Computed values

Crystal; Space group; System; Method; Remark; Result
bare W(110); -; "reaction HfCp(NMe2)3 → C11H22HfN3* + H* (by C-H scission; HfCp(NMe2)3 = (cyclopentadienyl)tris(dimethylamido)hafnium) at a full inhibitor layer of benzenethiol (bound by PhSH → C6H5* + S* + ½ H2; 2.0 per nm²), less one molecule per cell,, 1.48 nm² cell, gas at 10 Pa"; transition-state theory on optB88-vdW//r2SCAN+rVV10; "not checked against measurements; assumes that the H is carried off; with estimated vibrations"; "base-10 logarithm of the per-site net rate in s⁻¹ at 150 °C, assuming no competing reactions 3.9; base-10 logarithm of the per-site net rate in s⁻¹ at 250 °C, assuming no competing reactions 2.2; base-10 logarithm of the per-site net rate in s⁻¹ at 350 °C, assuming no competing reactions 0.7"
interstitial H in amorphous In-Ga oxide (In:Ga = 1:2); -; mean over sites; r2SCAN; "a learned potential made the glass; not checked against measurements; in r2SCAN it would probably ionise first at some sites"; ΔE‡ of the lowest-barrier H hop among metals, defect charge -1 0.90 eV
splitting of cyclo[CH(SiI₂)CHCHCHCH] into cyclo[CH(SiI)CHCHCHCH] and atomic iodine on silicon-terminated tetragonal MoSi₂(112) (all species adsorbed); -; -; RPBE//rev-vdW-DF2; "not checked against measurements; the surface itself rearranges"; ΔE_rxn (species adsorbed separately) -0.56 eV
silicon (Si); -; (Sb_{Si}–V_{Si}) defect complex, charge -2, spin 1/2, about D3d symmetry, nucleus: Si with 4 Si at 2.36 to 2.38 Å, 3.95 Å from the atom with the most spin, mean of 6 alike; HSE06; "probably depends on the cell's size; sensitive to the k-mesh; rough, as it's sensitive to the k-mesh; the isotropic part lacks core polarization"; "isotropic hyperfine constant a(²⁹Si) -8.18 MHz; ²⁹Si dipolar hyperfine coupling T (A∥ = a_iso + 2T) -1.28 MHz"
hydroxylated MgO(111), with 13.1 bridging OH per nm²; -; etch step *Mg + *OH + HCl(g) → *Mg-Cl + H2O(g) (HCl turning OH into H2O), lateral cell size: 0.91 nm²; transition-state theory on r2SCAN+rVV10; "not checked against measurements; a barrierless path may exist; a higher saddle may lie on the way; the saddle covers only a later part of the step; the saddle may be that of another motion"; "log₁₀[r(1 Torr, 25 °C)/s⁻¹] for reaction from the gas phase (r per free site) 3.3; log₁₀[r(1 Torr, 250 °C)/s⁻¹] for reaction from the gas phase (r per free site) 3.4; log₁₀[r(1 Torr, 600 °C)/s⁻¹] for reaction from the gas phase (r per free site) 3.5; log₁₀[k(25 °C)/s⁻¹] for crossing the barrier from the path's starting point -4.0; log₁₀[k(250 °C)/s⁻¹] for crossing the barrier from the path's starting point 3.5; log₁₀[k(600 °C)/s⁻¹] for crossing the barrier from the path's starting point 7.5"
glassy SiO₂; -; reaction Si-O + CH3OH → Si-OCH3 + H-O of one molecule with one Si-O bond, one bond selected for low ETS, r = 1.64 Å, CN(attacked Si) = 4 O, CN(leaving O) = 2 Si, θ(Si–O–Si) = 128°; transition-state theory on r2SCAN+rVV10; "not checked against measurements; a learned potential made the glass; no tunnelling or back reaction"; "log10(A/s⁻¹) at 25 °C (ZPE term included in A) 14.4; log10 of the first-order rate constant in s⁻¹ at 400 °C for a molecule adjacent to the bond 9.7; log10(r/s⁻¹) for the per-bond rate r at 400 °C and an equilibrium gas pressure of 1 bar 2.9; log10(A/s⁻¹) at 400 °C (ZPE term included in A) 13.5; log10 of the first-order rate constant in s⁻¹ at 900 °C for a molecule adjacent to the bond 11.1; log10(r/s⁻¹) for the per-bond rate r at 900 °C and an equilibrium gas pressure of 1 bar 3.7"
amorphous In-Ga oxide (In:Ga = 3:1); -; "In atom (neighbours O at 2.04, 2.06, 2.07 and 2.07 Å; nearest metal In at 3.42 Å; 2.53 Å from the defect) at an O vacancy (charge +1; the missing O was bonded to 2 In and 1 Ga; nearest metals Ga at 1.8 Å, In at 2.5 Å, In at 2.6 Å, Ga at 2.9 Å and In at 3.6 Å)"; r2SCAN; "a learned potential made the glass; it may ionize in a larger cell; this form is never the stable one in HSE06"; "s-orbital spin population in the atom's PAW sphere 0.004 electrons; p-projected spin density integrated over the atomic PAW sphere 0.003 electrons; d-orbital spin population in the atom's PAW sphere 0.004 electrons"
a-In–Ga–Zn–O with cation ratio In:Ga:Zn = 1:3:2; -; "O atom (bonded to 1 In, 1 Ga and 2 Zn; 2.45 Å from the defect) at an O vacancy holding one H (charge -1; as H on metal; the missing O was bonded to 3 Ga and 1 Zn; nearest metals Ga at 2.0 Å, Ga at 2.2 Å, Ga at 2.4 Å, Zn at 2.4 Å and Ga at 3.0 Å)"; r2SCAN; "such values missed their lab check; a learned potential made the glass; it may ionize in a larger cell; metals trap two of the electrons, and in HSE06 such forms are almost never as stable as charge +1; includes a lasting rearrangement of the glass"; "NQCC C_Q for ¹⁷O 1.42 MHz; EFG asymmetry parameter η 0.87"
Al₇BN₈; Cm, No. 8; Zr_{B} defect, chemically ordered alloy; DD-RSH-CAM; this method missed its lab check on levels; full width at half maximum of the emission band at 300 K for hole capture at charge 0 0.64 eV
Ru(0001) with a (2×2) overlayer of 0.25 ML O in hcp hollow sites; -; "reaction Ru(EtCp)2 → C14H17Ru* + H* (by C-H scission, on the surface's metal atoms; Ru(EtCp)2 = bis(ethylcyclopentadienyl)ruthenium), 1.01 nm² periodic slab model"; RPBE//r2SCAN+rVV10; "r2SCAN+rVV10 missed its lab check on barriers; crowded by its periodic images"; activation energy from the adsorbed state 0.56 eV
Pb on Se's site in free-standing monolayer 2H-WSe2; -; -; HSE06; not checked against measurements; formation energy when neutral (from fcc Pb and solid Se) 3.06 eV
CHNH₂_ads → CHNH_ads + H_ads on silicon-terminated Mo₃Si(110); -; -; rev-vdW-DF2; -; "d(N–H) at the transition state for the bond being cleaved 1.54 angstrom; magnitude of the TS imaginary frequency with the slab atoms held fixed 1249 cm⁻¹; net atomic Bader charges summed over the adsorbate in the transition state -1.26 e; ΔE_ZPE‡ for the forward reaction -0.23 eV"
Si_3≡Si• defect near the interface of the Hf₀.₅Zr₀.₅O₂/SiO₂/Si(001) stack; -; 0.7 Å deep in Si, interface 4, bottom Si(001)/SiO₂ interface; HSE06; "one site in one model; one charge is only metastable; this method failed its lab check"; "(+1/0) charge transition level above the Si VBM -0.08 eV; trap level depth Ec − Et for the +1/0 transition, relative to Ec of silicon 1.20 eV; Et − Ev (+1/0), a-Hf₀.₅Zr₀.₅O₂ 3.21 eV; separation between the amorphous Hf₀.₅Zr₀.₅O₂ conduction-band edge and the +1/0 trap level, EC − Et 2.10 eV; Et − Ev (+1/0), a-SiO₂ 3.70 eV; separation between the amorphous SiO₂ conduction-band edge and the +1/0 trap level, EC − Et 3.78 eV"
w-Al₀.₆₇Sc₀.₃₃N:La with La at 16.7% of cation sites; -; Al₂₄Sc₁₆La₈N₄₈ SQS (one configuration), (0001) film strained biaxially by -3%, homogeneous +P to -P or reverse switching through the layered hexagonal structure; LDA; "the same calculation in r2SCAN+rVV10 missed its lab check; real films switch at far lower fields"; "ideal coercive field from the steepest point of the switching energy profile, forward 39.1 MV/cm; backward intrinsic coercive field (maximum-slope estimate from the switching path) 40.3 MV/cm"
amorphous Ta₂O₅ surface with an OH density of 4.7 nm⁻²; -; "H2 adsorbed on a full inhibitor layer of bis(dimethylamino)dimethylsilane (bound by SiMe2(NMe2)2 + H* → SiC4H12N* + C2H7N; 3.1 per nm²), 1.27 nm² periodic slab model"; HSE06-D3(BJ)//r2SCAN+rVV10; "r2SCAN+rVV10 missed its lab check on layers' densities and losses; one patch of a glass that a learned potential made; the slab has a lower form"; adsorption energy of the intact molecule, negative when bound -0.04 eV
free pair of neutral tellurium and lead atoms; -; ΔE = E_pair − ΣE_atom, lowest electronic state identified; scalar-relativistic PBE0; "not checked against measurements; lacks spin-orbit coupling, which matters here"; "E_int at R = 1.2 Å 153.9 eV; E_int at R = 1.3 Å 100.4 eV; E_int at R = 1.4 Å 65.91 eV; E_int at R = 1.5 Å 43.19 eV; E_int at R = 1.6 Å 27.93 eV; E_int at R = 1.8 Å 10.32 eV"